First-principles data

PET-OMat-S (machine-learned potential) predicts that CuGeP2 (#122) has a bulk modulus B of 82 GPa.

PBEsol predicts that L10 ZnPd (#123) (+0.8% [001] uniaxial strain) has an average transverse strain of -0.325 %.

optB88-vdW predicts that CdLa2S4 (#227) has an elastic constant C44 of 20.78 GPa, a VRH Poisson's ratio of 0.355, a speed of sound (longitudinal, polycrystalline) of 4.338 km/s, a polycrystalline transverse sound velocity of 2.055 km/s and a Debye temperature Θ_D from the average sound velocity of 223.1 K.

PBE predicts that Al4Cu3Ti7 (#99) ((001)-plane biaxial strain: -3%) has an ε_zz (z normal to the (001) plane) of 3.358 %.